crystal  symmetry  functional  reflectance at 450 nm [%]  reflectance at 550 nm [%]  reflectance at 633 nm [%]  reflectance at 650 nm [%]
BaPt3As  Cmcm  r²SCAN  50  46  47  48
SnP2  Cmmm  r²SCAN  43  50  49  49
Ni9Zn2Ge  P4/mmm  r²SCAN  62  67  67  68
Ti4Ru7Ge6  Im-3m  r²SCAN  57  57  58  59